DFT results

| crystal | space group | system | method | remark | result |
|---|---|---|---|---|---|
| LiCaGaAs2 (lithium calcium gallium arsenide) | P3m1 | ε_biax = -1.2% in the (0001) plane | GGA-PBEsol | - | strain component in the direction normal to (0001) 0.684 % |
| ZrGeSi2O8 | I-4 | +1.5% biaxial strain in the (001) plane | rigid-ion Morse (force field) | - | volume 10.0 Å³ per atom |
| InGa3P4 | R3m | -3% biaxial strain in the (0001) plane | GGA-PBEsol | doubtful | static dielectric constant ε0 12.9 |
| MnO2 (manganese oxide) | Fd-3m | ε_biax = -2.25% in the (001) plane | CHGNet 0.3.0+D3(BJ) (machine-learned potential) | - | energy difference ΔE with respect to the unstrained lattice 3.916 meV per atom; mean in-plane normal stress in the tension-positive convention -2.544 GPa |
| In2GaAlO6 (indium gallium aluminum oxide) | R3 | - | GGA-PBEsol | - | elastic constant C13 99.25 GPa; elastic constant C33 244.0 GPa; elastic constant C44 77.16 GPa; ν (Hill average) 0.291; polycrystalline longitudinal sound velocity 6.683 km/s; aggregate shear-wave velocity VS 3.628 km/s |
| Sc4CdPb | P-6m2 | - | GGA-PBEsol | - | formation energy per atom -0.32 eV/atom |
| TiRh2CuAl8 intermetallic | Cmmm | - | PW91 | - | electronic DOS in a window of about ±0.4 eV centered on the Fermi energy 0.386 states/eV per atom |
| PtNi2Al3 intermetallic | Fmm2 | -2.4% strain applied along the [100] axis | EAM (force field) | - | volume 14.4 Å³ per atom |
| In2GeSiO7 | Cm | - | GGA-PBE | - | volume 12.9 Å³ per atom |
| NbTiCN | R3m | - | r²SCAN | - | formation energy per atom -1.27 eV/atom |
| Hf2PtCu | P4/mmm | - | GGA-PBE | - | mass density 14.38 g/cm³; mean NN distance 2.838 Å; lattice parameter a 3.309 Å; length of lattice vector c 6.494 Å; ⟨d⟩ from the Hf site to its 14 NNs 3.037 Å |
| WMoO6 (tungsten molybdenum oxide) | Amm2 | +3% strain applied along the [010] axis | GGA-PBE | - | calculated minimum direct band gap 1.674 eV |